Calculated properties

* scandium(III) telluride(103) surface (Fddd, orthorhombic): r²SCAN surface energy 0.38 J/m²
* Cu2In6O5Br5(010) surface (Cmcm, orthorhombic): r²SCAN surface energy 0.03 J/m²
* Y2InZrN2(10-10) surface (P63/mmc, hexagonal): GGA-PBEsol surface energy 1.30 J/m²
* Li2SiAs2 (Fdd2), (111) surface: r²SCAN surface energy 0.67 J/m²